Simulation summary

crystal	space group	case	theory	remark	result
intermetallic TiCoAgAl	#99	neutral aluminum on the silver site (AlAg), 32 atoms/cell	r2SCAN meta-GGA	-	N(E) within ~0.4 eV of E_F 0.596 states/eV per atom; degree of spin polarisation around E_F 33.42 %; total spin magnetic moment of the cell 8.565 μB; maximum local spin moment 0.956 μB
Y3SnC (yttrium tin carbide)	#166	oxygen atom occupying a carbon lattice site (OC), substitution level 1/7	r2SCAN meta-GGA	-	N(E) within ~0.4 eV of E_F 0.475 states/eV per atom
ZrNbNiP (zirconium niobium nickel phosphide)	#11	neutral vacancy on the zirconium sublattice (VZr), 32 atoms/cell	HSE06 hybrid DFT	-	N(E) within ~0.4 eV of E_F 0.541 states/eV per atom
La4Au6CuAgAl8	#121	-	HSEsol	-	N(E) within ~0.4 eV of E_F 0.419 states/eV per atom
La2Au4GaSi3 (lanthanum gold gallium silicide)	#115	germanium atom occupying a silicon lattice site (GeSi) (4-fold site), substitution level 1/12	MS-PBEl	-	N(E) within ~0.4 eV of E_F 0.349 states/eV per atom
NiAu2In	P4/mmm	Cu substituting for Au, 1 in 16	DFT (PBEsol)	-	N(E) within ~0.4 eV of E_F 0.465 states/eV per atom
Ge2S2SeTe	Pm	-	r2SCAN+D3(BJ)	-	N(E) within ~0.4 eV of E_F 0.252 states/eV per atom
NiHfP2 (nickel hafnium phosphide)	#129	neutral carbon interstitial (C_i), 32 atoms/cell	OFR2	doubtful: the average over energy may be far from the value at the Fermi level itself, and can even change the other way	N(E) within ~0.4 eV of E_F 0.405 states/eV per atom
Mo3Si4 (molybdenum silicide)	#139	-	r2SCAN+SOC	-	N(E) within ~0.4 eV of E_F 0.249 states/eV per atom
Sn5Ge2Si5	#6	lead atom occupying a tin lattice site (PbSn) (next to 1 Ge and 3 Sn), substitution level 1/10	BEEF-vdW	-	N(E) within ~0.4 eV of E_F 0.130 states/eV per atom
intermetallic Pu3Al	#99	neutral vacancy on the plutonium sublattice (VPu) (4-fold site), 32 atoms/cell	SOGGA	-	N(E) within ~0.4 eV of E_F 2.467 states/eV per atom; degree of spin polarisation around E_F 2.98 %; total spin magnetic moment of the cell 6.235 μB; maximum local spin moment 4.819 μB
intermetallic TiPdZnAl	#216	-	SCAN+rVV10	-	N(E) within ~0.4 eV of E_F 0.512 states/eV per atom
intermetallic Pd6AuAg	#123	nickel atom occupying a palladium lattice site (NiPd) (next to 4 Ag and 8 Pd), substitution level 1/24	DFT (PBEsol)	-	N(E) within ~0.4 eV of E_F 1.187 states/eV per atom; degree of spin polarisation around E_F -8.18 %; maximum local spin moment 0.836 μB
Nb3Mo3Al2C4	P3m1	neutral Mo vacancy (site 1 of 3), 48-atom cell	DFT (PBEsol)	-	N(E) within ~0.4 eV of E_F 0.448 states/eV per atom
YRu2GeP	I4mm	-	r2SCAN meta-GGA	-	N(E) within ~0.4 eV of E_F 0.352 states/eV per atom
In3GaSb4 (indium gallium antimonide)	#5	selenium atom occupying an antimony lattice site (SeSb) (site 1 of 2), substitution level 1/12	HSE06 hybrid DFT	-	N(E) within ~0.4 eV of E_F 0.350 states/eV per atom